Relaxed structures from a DFT study of the etch step (*C)2(*CH)CH + I(g) → (*C)2(*CH)C• + HI(g) (I• taking H) on diamond(100)-(2×1), with one H on each dimer atom

They can include metastable forms and reference structures, such as a clean host or a free molecule. Learned potentials proposed many of the starting structures, and made any amorphous part.

A slab (C128H32I, net moment 1 μB), relaxed in r2SCAN+rVV10 with the first 64 atoms held:
161
Lattice="10.0616 0 0 0 10.0616 0 0 0 25" pbc="T T F"
H 0 0.053 6.001
H 2.515 0.054 6
H 5.031 0.055 6
H 7.546 0.054 6
H 0 2.539 6.028
H 2.516 2.54 6.028
H 5.031 2.541 6.029
H 7.546 2.54 6.028
H 0 5.085 6
H 2.516 5.085 6
H 5.031 5.085 6.001
H 7.546 5.085 6
H 0 7.57 6.028
H 2.517 7.57 6.029
H 5.031 7.57 6.028
H 7.544 7.57 6.029
C 0 0.473 7.012
C 2.515 0.473 7.011
C 5.031 0.474 7.012
C 7.546 0.473 7.011
C 0 2.096 7.029
C 2.515 2.097 7.029
C 5.031 2.097 7.03
C 7.546 2.097 7.029
C 0 5.504 7.012
C 2.515 5.504 7.012
C 5.031 5.504 7.012
C 7.546 5.504 7.012
C 0 7.127 7.03
C 2.516 7.127 7.03
C 5.031 7.127 7.029
C 7.546 7.127 7.03
C 1.258 0.11 7.818
C 3.773 0.11 7.818
C 6.288 0.11 7.818
C 8.804 0.11 7.818
C 1.258 2.446 7.843
C 3.773 2.446 7.844
C 6.289 2.446 7.844
C 8.804 2.446 7.843
C 1.258 5.141 7.818
C 3.773 5.141 7.819
C 6.288 5.141 7.819
C 8.804 5.141 7.818
C 1.258 7.477 7.843
C 3.774 7.477 7.843
C 6.288 7.477 7.843
C 8.804 7.477 7.843
C 1.258 3.808 8.638
C 3.773 3.808 8.638
C 6.289 3.808 8.638
C 8.804 3.808 8.638
C 1.258 8.839 8.638
C 3.773 8.839 8.638
C 6.288 8.839 8.638
C 8.804 8.839 8.638
C 1.258 1.258 8.823
C 3.773 1.258 8.823
C 6.288 1.258 8.823
C 8.804 1.258 8.823
C 1.258 6.289 8.823
C 3.773 6.289 8.824
C 6.288 6.289 8.824
C 8.804 6.289 8.823
C 0 3.808 9.563
C 2.515 3.808 9.563
C 5.031 3.808 9.563
C 7.546 3.808 9.563
C 0 8.84 9.563
C 2.516 8.839 9.563
C 5.031 8.839 9.563
C 7.546 8.839 9.563
C 0 1.261 9.674
C 2.515 1.261 9.675
C 5.031 1.261 9.675
C 7.546 1.261 9.674
C -0.001 6.289 9.675
C 2.516 6.29 9.675
C 5.031 6.289 9.675
C 7.546 6.288 9.674
C 0 2.556 10.456
C 2.515 2.555 10.456
C 5.031 2.556 10.456
C 7.546 2.556 10.456
C 0.001 7.588 10.456
C 2.515 7.587 10.456
C 5.029 7.588 10.455
C 7.546 7.588 10.455
C 0.001 0.009 10.568
C 2.515 0.009 10.568
C 5.03 0.009 10.568
C 7.546 0.009 10.567
C 0 5.038 10.569
C 2.515 5.038 10.569
C 5.031 5.038 10.569
C 7.546 5.038 10.569
C 1.258 2.558 11.308
C 3.773 2.557 11.308
C 6.288 2.557 11.307
C 8.804 2.558 11.307
C 1.258 7.588 11.307
C 3.773 7.587 11.306
C 6.289 7.582 11.303
C 8.803 7.583 11.303
C 1.258 0.009 11.494
C 3.773 0.009 11.494
C 6.289 0.009 11.492
C 8.804 0.01 11.492
C 1.258 5.039 11.494
C 3.773 5.039 11.495
C 6.288 5.037 11.494
C 8.804 5.038 11.494
C 1.258 1.371 12.289
C 3.774 1.371 12.289
C 6.289 1.372 12.287
C 8.804 1.372 12.287
C 1.258 3.706 12.313
C 3.774 3.705 12.313
C 6.289 3.705 12.313
C 8.804 3.705 12.312
C 1.257 6.402 12.288
C 3.774 6.402 12.288
C 6.288 6.4 12.287
C 8.804 6.4 12.287
C 1.258 8.738 12.312
C 3.774 8.738 12.311
C 6.288 8.742 12.307
C 8.805 8.742 12.308
C 0 1.72 13.103
C 2.516 1.72 13.103
C 5.032 1.719 13.103
C 7.546 1.719 13.102
C 0 3.343 13.12
C 2.515 3.343 13.12
C 5.031 3.342 13.12
C 7.546 3.342 13.12
C 2.516 6.753 13.102
C 5.032 6.753 13.101
C 7.546 6.755 13.1
C 10.061 6.753 13.101
C 2.516 8.375 13.119
C 5.032 8.375 13.115
C 7.545 8.373 13.095
C 10.06 8.375 13.117
H 2.516 1.281 14.104
H 5.038 1.277 14.104
H 7.545 1.276 14.102
H 10.057 1.279 14.104
H 2.515 3.761 14.13
H 5.032 3.76 14.131
H 7.546 3.758 14.131
H 10.06 3.761 14.13
H 2.516 6.314 14.104
H 5.033 6.318 14.104
H 7.545 6.335 14.11
H 10.058 6.317 14.105
H 2.517 8.793 14.129
H 5.046 8.796 14.125
H 7.543 8.806 14.116
H 10.05 8.796 14.126
I 7.191 9.262 16.5

A slab (C128H32I, net moment 1 μB), relaxed in r2SCAN+rVV10 with the first 64 atoms held:
161
Lattice="10.0616 0 0 0 10.0616 0 0 0 25" pbc="T T F"
H 0 0.053 6.001
H 2.515 0.054 6
H 5.031 0.055 6
H 7.546 0.054 6
H 0 2.539 6.028
H 2.516 2.54 6.028
H 5.031 2.541 6.029
H 7.546 2.54 6.028
H 0 5.085 6
H 2.516 5.085 6
H 5.031 5.085 6.001
H 7.546 5.085 6
H 0 7.57 6.028
H 2.517 7.57 6.029
H 5.031 7.57 6.028
H 7.544 7.57 6.029
C 0 0.473 7.012
C 2.515 0.473 7.011
C 5.031 0.474 7.012
C 7.546 0.473 7.011
C 0 2.096 7.029
C 2.515 2.097 7.029
C 5.031 2.097 7.03
C 7.546 2.097 7.029
C 0 5.504 7.012
C 2.515 5.504 7.012
C 5.031 5.504 7.012
C 7.546 5.504 7.012
C 0 7.127 7.03
C 2.516 7.127 7.03
C 5.031 7.127 7.029
C 7.546 7.127 7.03
C 1.258 0.11 7.818
C 3.773 0.11 7.818
C 6.288 0.11 7.818
C 8.804 0.11 7.818
C 1.258 2.446 7.843
C 3.773 2.446 7.844
C 6.289 2.446 7.844
C 8.804 2.446 7.843
C 1.258 5.141 7.818
C 3.773 5.141 7.819
C 6.288 5.141 7.819
C 8.804 5.141 7.818
C 1.258 7.477 7.843
C 3.774 7.477 7.843
C 6.288 7.477 7.843
C 8.804 7.477 7.843
C 1.258 3.808 8.638
C 3.773 3.808 8.638
C 6.289 3.808 8.638
C 8.804 3.808 8.638
C 1.258 8.839 8.638
C 3.773 8.839 8.638
C 6.288 8.839 8.638
C 8.804 8.839 8.638
C 1.258 1.258 8.823
C 3.773 1.258 8.823
C 6.288 1.258 8.823
C 8.804 1.258 8.823
C 1.258 6.289 8.823
C 3.773 6.289 8.824
C 6.288 6.289 8.824
C 8.804 6.289 8.823
C 0 3.808 9.563
C 2.515 3.808 9.563
C 5.031 3.808 9.563
C 7.546 3.808 9.563
C 0 8.839 9.563
C 2.516 8.839 9.563
C 5.031 8.839 9.563
C 7.546 8.839 9.563
C 0 1.261 9.674
C 2.516 1.261 9.675
C 5.031 1.261 9.675
C 7.546 1.261 9.674
C -0.001 6.289 9.674
C 2.515 6.29 9.675
C 5.031 6.289 9.675
C 7.546 6.288 9.674
C 0 2.555 10.456
C 2.515 2.556 10.456
C 5.03 2.556 10.456
C 7.546 2.555 10.456
C 0.001 7.588 10.455
C 2.516 7.587 10.455
C 5.03 7.588 10.456
C 7.546 7.588 10.455
C 0.001 0.009 10.568
C 2.516 0.009 10.568
C 5.03 0.009 10.568
C 7.546 0.009 10.568
C 0 5.038 10.568
C 2.515 5.038 10.569
C 5.031 5.038 10.569
C 7.546 5.038 10.568
C 1.258 2.557 11.308
C 3.773 2.558 11.308
C 6.288 2.558 11.307
C 8.804 2.557 11.307
C 1.258 7.587 11.306
C 3.773 7.588 11.307
C 6.289 7.584 11.304
C 8.804 7.583 11.302
C 1.258 0.009 11.494
C 3.773 0.009 11.494
C 6.289 0.009 11.493
C 8.804 0.009 11.492
C 1.258 5.039 11.494
C 3.773 5.039 11.495
C 6.288 5.038 11.494
C 8.804 5.038 11.494
C 1.257 1.371 12.289
C 3.773 1.371 12.289
C 6.289 1.372 12.287
C 8.804 1.372 12.287
C 1.257 3.706 12.313
C 3.773 3.706 12.313
C 6.289 3.705 12.312
C 8.804 3.705 12.312
C 1.257 6.402 12.288
C 3.773 6.402 12.288
C 6.289 6.4 12.287
C 8.804 6.4 12.287
C 1.257 8.738 12.311
C 3.773 8.738 12.312
C 6.288 8.741 12.309
C 8.805 8.741 12.308
C -0.001 1.719 13.103
C 2.515 1.72 13.103
C 5.031 1.72 13.103
C 7.546 1.72 13.102
C -0.001 3.342 13.12
C 2.515 3.343 13.12
C 5.031 3.343 13.12
C 7.546 3.342 13.119
C -0.001 6.753 13.101
C 2.515 6.753 13.102
C 5.032 6.753 13.101
C 7.547 6.753 13.099
C 2.515 8.375 13.118
C 5.032 8.375 13.117
C 7.547 8.373 13.099
C 10.06 8.375 13.114
H 2.514 1.281 14.104
H 5.036 1.28 14.104
H 7.549 1.277 14.102
H 10.054 1.277 14.104
H 2.515 3.761 14.13
H 5.032 3.761 14.13
H 7.547 3.758 14.131
H 10.06 3.76 14.131
H 2.515 6.314 14.104
H 5.034 6.317 14.104
H 7.548 6.329 14.107
H 10.059 6.319 14.105
H 2.513 8.794 14.128
H 5.04 8.795 14.127
H 7.552 8.804 14.118
H 10.046 8.797 14.124
I 8.119 9.432 16.497

A slab (C128H32I, net moment 1 μB), relaxed in r2SCAN+rVV10 with the first 64 atoms held:
161
Lattice="10.0616 0 0 0 10.0616 0 0 0 25" pbc="T T F"
H 0 0.053 6.001
H 2.515 0.054 6
H 5.031 0.055 6
H 7.546 0.054 6
H 0 2.539 6.028
H 2.516 2.54 6.028
H 5.031 2.541 6.029
H 7.546 2.54 6.028
H 0 5.085 6
H 2.516 5.085 6
H 5.031 5.085 6.001
H 7.546 5.085 6
H 0 7.57 6.028
H 2.517 7.57 6.029
H 5.031 7.57 6.028
H 7.544 7.57 6.029
C 0 0.473 7.012
C 2.515 0.473 7.011
C 5.031 0.474 7.012
C 7.546 0.473 7.011
C 0 2.096 7.029
C 2.515 2.097 7.029
C 5.031 2.097 7.03
C 7.546 2.097 7.029
C 0 5.504 7.012
C 2.515 5.504 7.012
C 5.031 5.504 7.012
C 7.546 5.504 7.012
C 0 7.127 7.03
C 2.516 7.127 7.03
C 5.031 7.127 7.029
C 7.546 7.127 7.03
C 1.258 0.11 7.818
C 3.773 0.11 7.818
C 6.288 0.11 7.818
C 8.804 0.11 7.818
C 1.258 2.446 7.843
C 3.773 2.446 7.844
C 6.289 2.446 7.844
C 8.804 2.446 7.843
C 1.258 5.141 7.818
C 3.773 5.141 7.819
C 6.288 5.141 7.819
C 8.804 5.141 7.818
C 1.258 7.477 7.843
C 3.774 7.477 7.843
C 6.288 7.477 7.843
C 8.804 7.477 7.843
C 1.258 3.808 8.638
C 3.773 3.808 8.638
C 6.289 3.808 8.638
C 8.804 3.808 8.638
C 1.258 8.839 8.638
C 3.773 8.839 8.638
C 6.288 8.839 8.638
C 8.804 8.839 8.638
C 1.258 1.258 8.823
C 3.773 1.258 8.823
C 6.288 1.258 8.823
C 8.804 1.258 8.823
C 1.258 6.289 8.823
C 3.773 6.289 8.824
C 6.288 6.289 8.824
C 8.804 6.289 8.823
C 0 3.81 9.563
C 2.515 3.809 9.563
C 5.031 3.809 9.563
C 7.546 3.81 9.563
C 0 8.839 9.563
C 2.516 8.839 9.563
C 5.031 8.839 9.563
C 7.546 8.839 9.563
C 0 1.261 9.674
C 2.515 1.261 9.675
C 5.031 1.261 9.675
C 7.546 1.261 9.674
C 0 6.291 9.674
C 2.515 6.291 9.675
C 5.031 6.291 9.675
C 7.546 6.291 9.674
C 0.001 2.555 10.455
C 2.516 2.556 10.456
C 5.03 2.555 10.456
C 7.546 2.555 10.455
C 0 7.587 10.455
C 2.516 7.587 10.456
C 5.031 7.587 10.456
C 7.546 7.587 10.455
C 0.001 0.008 10.567
C 2.516 0.008 10.568
C 5.03 0.008 10.567
C 7.546 0.008 10.567
C 0 5.04 10.568
C 2.515 5.04 10.569
C 5.031 5.039 10.569
C 7.546 5.04 10.568
C 1.258 2.559 11.306
C 3.773 2.558 11.307
C 6.289 2.56 11.305
C 8.804 2.561 11.304
C 1.258 7.588 11.307
C 3.773 7.589 11.307
C 6.289 7.588 11.306
C 8.804 7.588 11.305
C 1.258 0.009 11.493
C 3.773 0.009 11.494
C 6.289 0.009 11.492
C 8.804 0.009 11.492
C 1.258 5.04 11.495
C 3.773 5.04 11.495
C 6.289 5.04 11.494
C 8.804 5.04 11.494
C 1.258 1.37 12.286
C 3.773 1.371 12.288
C 6.288 1.369 12.285
C 8.804 1.369 12.284
C 1.257 3.707 12.312
C 3.773 3.706 12.312
C 6.289 3.707 12.311
C 8.804 3.707 12.311
C 1.257 6.403 12.288
C 3.773 6.403 12.289
C 6.289 6.403 12.288
C 8.804 6.403 12.288
C 1.257 8.738 12.311
C 3.773 8.738 12.312
C 6.289 8.738 12.31
C 8.804 8.738 12.309
C 2.515 1.721 13.101
C 5.032 1.72 13.101
C 7.547 1.721 13.09
C 10.06 1.72 13.096
C 2.515 3.343 13.119
C 5.032 3.343 13.118
C 7.547 3.342 13.117
C 10.06 3.341 13.119
C -0.001 6.755 13.102
C 2.515 6.754 13.102
C 5.032 6.754 13.103
C 7.547 6.755 13.102
C -0.001 8.377 13.117
C 2.515 8.376 13.119
C 5.032 8.377 13.118
C 7.547 8.377 13.115
H 2.512 1.281 14.102
H 5.037 1.28 14.102
H 7.551 1.274 14.095
H 10.05 1.277 14.098
H 10.057 3.749 14.133
H 2.515 3.76 14.129
H 5.033 3.76 14.129
H 7.548 3.751 14.132
H 2.514 6.315 14.104
H 5.033 6.315 14.105
H 7.548 6.319 14.105
H 10.06 6.319 14.105
H 2.512 8.795 14.128
H 5.04 8.799 14.128
H 7.551 8.802 14.124
H 10.052 8.802 14.126
I 8.448 0.417 16.482
